DFT results

formula	space group	functional	D_calc [g cm⁻³]	energy relative to competing phases [meV per atom]	atomisation energy per atom [eV atom⁻¹]
ordered Mg0.75Hg0.25BeTe2	P-4, No. 81	r2SCAN+rVV10	5.02	32	3.22
Bi3Al5O12	Ia-3d, No. 230	r2SCAN meta-GGA	6.86	59	5.46